Simulation summary

| Formula | Space group | Method | Remark | Formation energy per atom [eV/atom] |
|---|---|---|---|---|
| In2SeS | P-6m2, #187 | DFT (LDA) | doubtful: it includes the strain energy of another functional's geometry | -0.51 |
| intermetallic Fe8Co5Ni3 | P4mm, #99 | r²SCAN+rVV10 | doubtful: it includes the strain energy of another functional's geometry | -0.13 |
| NaICl2 | P6_3/mmc, #194 | PET-MAD-S 1.6 (machine-learned potential) | - | -1.19 |
| HfTiVTa2C5 | Pm, #6 | DFT-r2SCAN | - | -0.83 |
| Au3Sn2Bi2 | C2/m | DFT-HSE06 | - | -0.06 |
| lutetium scandium hafnium nitride (Lu2Sc2HfN4) | Cm, #8 | LAK | doubtful: it includes the strain energy of another functional's geometry | -1.71 |
| CaCu2Au2Al8 | C2/m | DFT-r2SCAN | - | -0.33 |
| intermetallic Sr4AgAu3Bi4 | P-43m, #215 | SevenNet-l3i5 (machine-learned potential) | - | -0.68 |
| vanadium molybdenum germanide (VMo3Ge8) | Immm, #71 | DFT-PBEsol | - | -0.25 |
| RhCo2Ni | P3m1 | SevenNet-0 (machine-learned potential) | - | 0.08 |
| Ti3Ta2C4 | C2/m | r²SCAN+SOC | doubtful: it includes the strain energy of another functional's geometry | -0.94 |
| zirconium tin sulfide (ZrSn4S10) | C2/m, #12 | HSE06+D3(BJ) | doubtful: it includes the strain energy of another functional's geometry | -0.81 |
| HfZrCl4Br4 | P2 | BEEF-vdW | - | -1.80 |
| intermetallic RuNi2Cu2Al5 | P4/mmm, #123 | DFT-HSE06 | doubtful: it includes the strain energy of another functional's geometry | -0.59 |
| intermetallic V2Pd3 | Cmcm, #63 | SevenNet-l3i5 (machine-learned potential) | - | -0.21 |
| hafnium chromium nitride (Hf4CrN4) | I4/m, #87 | DFT-r2SCAN | doubtful | -1.49 |
| hafnium palladium silicide (HfPdSi) | P2_1/m, #11 | DFT-PBEsol | - | -1.02 |
| Be2Zn2Te3S | Cm, #8 | DFT-PBEsol | - | -0.41 |
| Pb2CdS2Se | P1 | DFT-PBEsol | doubtful: it relaxed to a cell whose proportions differ from the given one's by over 8% | -0.52 |
| intermetallic PdIn3 | Cmcm, #63 | DFT-PBEsol | - | -0.31 |
| Fr2TlTaO4 | Imm2 | DFT-HSE06 | - | -2.03 |
| IrPdPtAgO6 | R3, #146 | DFT-PBEsol | - | -0.36 |
| Ti2Pt3Cu3 | R32 | PET-OMat-S (machine-learned potential) | - | -0.56 |
| scandium silver germanide (ScAgGe) | P-62m, #189 | TM | doubtful: it includes the strain energy of another functional's geometry | -0.63 |